Computed values

[DFT-r2SCAN] Li3MnN3Sr (R-3), at 300 kelvin: κL along a in a single 100 nm grain = 3.2 W m-1 K-1, b-axis κph within one 100 nm crystallite = 3.2 W m-1 K-1, single-grain lattice thermal conductivity κl (c axis, 100 nm grain) = 2.6 W m-1 K-1
[r2SCAN+rVV10] Al2HgTe4 (I-4), at 600 kelvin: κL along a in a single 100 nm grain = 0.61 W m-1 K-1, b-axis κph within one 100 nm crystallite = 0.61 W m-1 K-1, single-grain lattice thermal conductivity κl (c axis, 100 nm grain) = 0.58 W m-1 K-1